Within DFT-HSE06, an O atom (bonded to 1 Ga at 1.91 Å and 2 Hf at 2.08 to 2.19 Å; 1.0 Å into the amorphous HfO2 from the interface at the Ga face (0001) of GaN) in a stack of HfO2/GaN(0001) stack (remark: one small model of the interface) is found to have a ground-state intrinsic atomic orbital charge q_IAO of O of -0.79 e.
Within DFT-HSE06, an O atom (bonded to 3 Hf at 2.04 to 2.13 Å; 2.6 Å from the defect's centre; 4.5 Å into the monoclinic HfO2 from the interface) at interstitial H (charge -1; 4.5 Å into the monoclinic HfO2 from the interface) in a stack of monoclinic HfO2(001) on amorphous SiO2 (remark: one small model of the interface) is found to have a ground-state intrinsic atomic orbital charge q_IAO of O of -0.75 e.
An O atom (bonded to 2 Si at 1.62 to 1.63 Å with an angle of 128°; 2.9 Å from the defect's centre; 2.1 Å into the amorphous SiO2 from the interface) at an O dangling bond (backed by one Si) with F in place of the O (charge 0; 3.9 Å into the amorphous SiO2 from the interface) in a stack of SiO2 on Si(001) was studied in DFT-HSE06 (remark: one small model of the interface), where its ground-state intrinsic atomic orbital charge q_IAO of O equals -0.91 e.
Within DFT-HSE06, an O atom (bonded to 2 Si at 1.61 to 1.69 Å with an angle of 139°; 0.6 Å into the amorphous Si3N4 from the interface) in a stack of amorphous Al2O3/amorphous Si3N4 heterostructure (remark: one small model of the interface) is found to have a ground-state intrinsic atomic orbital charge q_IAO of O of -0.87 e.
Within DFT-HSE06, an O atom (bonded to 1 H at 0.98 Å and 2 Zn at 1.93 to 1.97 Å; bonded to the added H; 1.2 Å into the amorphous InGaZn4O7 from the interface) at Si on Zn's site with added H (charge +1; 2.6 Å into the amorphous InGaZn4O7 from the interface) in a stack of amorphous Al2O3/amorphous InGaZn4O7 heterostructure (remark: one small model of the interface; includes a wider rearrangement of the stack) is found to have a ground-state intrinsic atomic orbital charge q_IAO of O of -1.08 e.
An O atom (bonded to 1 Zn at 2.03 Å and 3 In at 2.06 to 2.25 Å; 4.9 Å into the amorphous In3GaZn2O8 from the interface) in a stack of amorphous HfO2/amorphous In3GaZn2O8 heterostructure was studied in DFT-HSE06 (remark: one small model of the interface), where its ground-state intrinsic atomic orbital charge q_IAO of O equals -0.95 e.
Within DFT-HSE06, an O atom (bonded to 1 Ga at 1.86 Å and 2 Zn at 1.87 to 1.90 Å; 1.2 Å into the amorphous InGaZnO4 from the interface) in a stack of amorphous HfO2 on amorphous InGaZnO4 (remark: one small model of the interface) is found to have a ground-state intrinsic atomic orbital charge q_IAO of O of -1.13 e.
An O atom (bonded to 3 Al at 1.78 to 1.83 Å; 5.3 Å into the amorphous Al2O3 from the interface) in a stack of amorphous Al2O3/amorphous InGaZnO4 heterostructure was studied in DFT-HSE06 (remark: one small model of the interface), where its ground-state intrinsic atomic orbital charge q_IAO of O equals -0.89 e.
An O atom (bonded to 2 Si at 1.59 to 1.67 Å with an angle of 138°; 1.6 Å from the defect's centre; 0.1 Å into the Si from the Si/SiO2 interface at the channel's lower face) at a Si dangling bond (backed by two Si and one O) (charge +1; 1.0 Å into the Si from the Si/SiO2 interface at the channel's lower face) in a stack of HfO2 on Si(001) with an interfacial SiO2 layer was studied in DFT-HSE06 (remark: one small model of the interface), where its ground-state intrinsic atomic orbital charge q_IAO of O equals -0.86 e.
An O atom (bonded to 2 Ga at 1.93 to 2.00 Å, 1 Zn at 1.97 Å and 1 In at 2.36 Å; 2.4 Å from the defect's centre; 4.7 Å into the amorphous InGa3Zn2O8 from the interface) at an O vacancy (charge 0; 4.1 Å into the amorphous InGa3Zn2O8 from the interface) in a stack of amorphous HfO2/amorphous InGa3Zn2O8 heterostructure was studied in DFT-HSE06 (remark: one small model of the interface; includes a wider rearrangement of the stack), where its ground-state intrinsic atomic orbital charge q_IAO of O equals -0.89 e.
An O atom (bonded to 3 Al at 1.79 to 1.84 Å; 2.5 Å from the defect's centre; 5.2 Å into the amorphous Al2O3 from the interface) at an O vacancy (charge -2; 4.4 Å into the amorphous Al2O3 from the interface) in a stack of amorphous Al2O3/amorphous SiO2 heterostructure was studied in DFT-HSE06 (remark: one small model of the interface; includes a wider rearrangement of the stack), where its ground-state intrinsic atomic orbital charge q_IAO of O equals -0.89 e.
Within DFT-HSE06, an O atom (bonded to 2 Hf at 2.13 to 2.22 Å and 2 Zr at 2.20 to 2.26 Å; 4.9 Å from the defect's centre; 2.4 Å into the orthorhombic Hf0.5Zr0.5O2 from the interface) at an O vacancy (charge 0; 2.1 Å into the amorphous SiO2 from the interface) in a stack of Hf0.5Zr0.5O2 (orthorhombic, (100) orientation) on SiO2 (amorphous) (remark: one small model of the interface; the alloy is an ordered stand-in) is found to have a ground-state intrinsic atomic orbital charge q_IAO of O of -0.82 e.
Within DFT-HSE06, an O atom (bonded to 4 Al at 1.89 to 2.01 Å; 4.7 Å into the amorphous Al2SiO5 from the interface at the N face (000-1) of GaN) in a stack of Al2SiO5/GaN(0001) stack (remark: one small model of the interface) is found to have a ground-state intrinsic atomic orbital charge q_IAO of O of -0.87 e.
An O atom (bonded to 3 Al at 1.73 to 1.82 Å; 4.6 Å from the defect's centre; 4.2 Å into the amorphous Al2O3 from the interface) at an O vacancy (charge 0; 3.3 Å into the amorphous Al2O3 from the interface) in a stack of cation-terminated In0.5Ga0.5As(001)/Al2O3 heterostructure was studied in DFT-HSE06 (remark: one small model of the interface; the alloy is an ordered stand-in), where its ground-state intrinsic atomic orbital charge q_IAO of O equals -0.92 e.
An O atom (bonded to 1 H at 0.96 Å and 2 Hf at 2.12 to 2.18 Å; 1.2 Å into the amorphous HfO2 from the interface) in a stack of a-HfO2 on monolayer MoS2 was studied in HSE06 on HSE06+D3(BJ) geometries (remark: one small model of the interface), where its ground-state intrinsic atomic orbital charge q_IAO of O equals -0.78 e.
An O atom (bonded to 2 Si at 1.58 to 1.71 Å with an angle of 131°; 2.6 Å from the defect's centre; 0.9 Å into the amorphous SiO2 from the interface at the Si face (0001) of 4H-SiC) at an O vacancy (charge +2; 0.9 Å into the amorphous SiO2 from the interface at the Si face (0001) of 4H-SiC) in a stack of nitrided SiO2 on the (0001) and (000-1) faces of 4H-SiC was studied in DFT-HSE06 (remark: one small model of the interface), where its ground-state intrinsic atomic orbital charge q_IAO of O equals -0.85 e.
An O atom (bonded to 2 Al at 1.69 to 1.70 Å with an angle of 136°; 3.7 Å from the defect's centre; 1.9 Å into the amorphous Al2O3 from the interface) at an O vacancy (charge +2; 4.2 Å into the amorphous Al2O3 from the interface) in a stack of amorphous Al2O3/amorphous In3GaZn2O8 heterostructure was studied in DFT-HSE06 (remark: one small model of the interface; includes a wider rearrangement of the stack), where its ground-state intrinsic atomic orbital charge q_IAO of O equals -0.94 e.
Within DFT-HSE06, an O atom (bonded to 4 La at 2.35 to 2.65 Å; 5.6 Å into the amorphous La2O3 from the interface) in a stack of amorphous La2O3/amorphous SiO2 heterostructure (remark: one small model of the interface) is found to have a ground-state intrinsic atomic orbital charge q_IAO of O of -0.71 e.
Within DFT-HSE06, an O atom (bonded to 2 Si at 1.63 to 1.65 Å with an angle of 132°; 3.3 Å from the defect's centre; 1.8 Å into the amorphous SiO2 from the interface) at an O vacancy (charge 0; 0.3 Å into the Si0.75Ge0.25 from the interface) in a stack of SiO2 on Si0.75Ge0.25(001) strained to Si (remark: one small model of the interface; the alloy is an ordered stand-in) is found to have a ground-state intrinsic atomic orbital charge q_IAO of O of -0.91 e.
Within DFT-HSE06, an O atom (bonded to 2 Si at 1.62 to 1.64 Å with an angle of 136°; 2.9 Å from the defect's centre; 6.3 Å into the amorphous SiO2 from the interface) at an O vacancy with added NH (charge 0; 6.3 Å into the amorphous SiO2 from the interface) in a stack of amorphous SiO2 on amorphous InGaZnO4 (model 2) (remark: one small model of the interface) is found to have a ground-state intrinsic atomic orbital charge q_IAO of O of -0.91 e.
Within DFT-HSE06, an O atom (bonded to 3 Al at 1.78 to 1.84 Å; 5.9 Å into the amorphous Al2O3 from the interface at the Si face (0001) of 4H-SiC) in a stack of Al2O3 on a 4H-SiC(0001) substrate (remark: one small model of the interface) is found to have a ground-state intrinsic atomic orbital charge q_IAO of O of -0.91 e.
Within DFT-HSE06, an O atom (bonded to 3 Hf at 1.96 to 2.19 Å; 2.2 Å into the amorphous HfO2 from the interface) in a stack of HfO2 on Si(001) (remark: one small model of the interface) is found to have a ground-state intrinsic atomic orbital charge q_IAO of O of -0.72 e.
An O atom (bonded to 3 Al at 1.76 to 1.84 Å; 1.9 Å into the amorphous Al2O3 from the interface) in a stack of a-Al2O3 on monolayer MoS2 was studied in HSE06 on HSE06+D3(BJ) geometries (remark: one small model of the interface), where its ground-state intrinsic atomic orbital charge q_IAO of O equals -0.91 e.
Within DFT-HSE06, an O atom (bonded to 4 Zr at 2.10 to 2.25 Å; 5.0 Å into the amorphous ZrO2 from the SiO2/ZrO2 interface nearest the channel's upper face) in a stack of ZrO2/SiO2 on Si(001) (remark: one small model of the interface) is found to have a ground-state intrinsic atomic orbital charge q_IAO of O of -0.80 e.